DFT results

* MgPtSn (space group F-43m), neutral Sn vacancy, 24-atom cell, from the pure elements: vdW-DF-C09 (remark: doubtful: it includes the strain energy of another functional's geometry) defect formation enthalpy ΔH_f 2.94 eV
* MnRh3Al4 (space group P4/mmm, no. 123): PBEsol volume per atom 12.9 Å³/atom
* SrTa4O11 (space group P6322, no. 182), Na_Ta defect (site 1 of 2), substituted fraction x = 1/8: r²SCAN net spin magnetization integrated over the cell 4 Bohr magnetons, largest local spin magnetic moment μ_spin 0.537 Bohr magnetons
* Nb2GaC MAX phase (space group P63/mmc), (11-20) surface, 4.7 Å film: optPBE-vdW (remark: doubtful: it includes the strain energy of another functional's geometry) surface energy γ 2.45 J m-2
* SnGe3S2Te2 (space group Pm), N substituting for S (5-fold site), 1 in 8: HSE06 energy of substitution 1.89 eV
* Cr2NiB2 (space group P4/mbm, no. 127), neutral Cr_Ni defect, 40-atom supercell: AM05 density of states N(E) averaged over approximately E_F ± 0.4 eV 0.737 states/eV per atom
* Ba2CdS3 (space group Pnma, no. 62): DSH+SOC calculated maximum gap around the Fermi energy 3.777 eV, calculated E_LUMO − E_HOMO 3.777 eV
* PtAl3InGa (space group I212121, no. 24): PBEsol density of states N(E) averaged over approximately E_F ± 0.4 eV 0.283 states/eV per atom, maximum zone-centre phonon frequency ω_max of the modelled cell 330.1 cm⁻¹, ΔH_mix relative to PtAl4Ga (P4/mmm) and PtIn4Ga (P4/mmm) 34.16 meV/atom
* NaCuHf2Se5 (space group P21/m, no. 11), Mg_Cu defect, substituted fraction x = 1/4: r²SCAN energy of substitution -0.50 eV
* Ti3Ni4As4 (space group I-42m, no. 121), neutral He_i defect, 33-atom simulation cell, with respect to the elemental phases: r²SCAN defect formation enthalpy ΔH_f 0.92 eV
* La5YBi2Te4 (space group C2, no. 5): PET-OMAD-S (machine-learned potential) formation energy -1.27 eV atom⁻¹
* YSc2N (space group R-3m, no. 166), (11-20) surface plane, d_slab = 8.1 Å: PBEsol calculated energy band gap 0.00 eV
* W2Se3Te (space group P3m1), neutral W vacancy (site 3 of 4), 36-atom cell, from the pure elements: rev-vdW-DF2 defect formation enthalpy ΔH_f 3.21 eV
* LaSnBi2 (space group P4/mmm, no. 123), neutral Sn_i defect, 32-atom supercell: r²SCAN maximum atomic displacement in the host lattice 1.321 Å
* enargite-type Cu3PSe4, Ti_P defect, substituted fraction x = 1/4: r²SCAN unit-cell edge length a 7.687 Å, unit-cell edge length b 6.683 Å, c lattice constant 6.431 Å, average distance from the impurity site to the 4 nearest atoms 2.405 Å, lattice volume change on a per-atom basis 1.220 %
* Na2Li2Ta3NbTe8 (space group Cm, no. 8): r²SCAN (remark: doubtful) electron band mass 0.50 m_0
* CsYbS2 (space group P63/mmc), Br substituting for S, 1 in 16: TM (remark: doubtful: it includes the strain energy of another functional's geometry) energy of substitution 1.10 eV
* Ti5Rh3 (space group P4/mmm), Hf substituting for Ti (site 1 of 3), 1 in 20: PBEsol density of states N(E) averaged over approximately E_F ± 0.4 eV 0.845 states/eV per atom
* Bi3Te2Se2 (space group C2/m, no. 12), (110) surface plane, d_slab = 8.3 Å: r²SCAN ⟨d_NN⟩ 2.829 Å, film thickness measured between the outermost atomic centers 6.818 Å, shortest nearest-neighbor distance 2.686 Å
* Ag2CdGeSeTe3 (space group Cm), (010) surface, 13.3 Å film: HSEsol calculated energy band gap 1.06 eV
* β-Lu2Si2O7, H_O defect (site 3 of 3), substituted fraction x = 1/28: MS1 net spin magnetization integrated over the cell 1 Bohr magnetons, largest local spin magnetic moment μ_spin 0.140 Bohr magnetons
* Cr2C (space group R-3m, no. 166), (11-20) surface plane, d_slab = 4.1 Å: HSE03 work function φ 4.01 eV
* HfPdSi (space group P31m, no. 157): r²SCAN unit-cell edge length a 6.588 Å, c lattice constant 3.855 Å
* LiInSi2O6 (space group C2/c, no. 15), (001) surface plane, d_slab = 10.1 Å: LDA (remark: doubtful: it includes the strain energy of another functional's geometry) surface energy γ 1.51 J m-2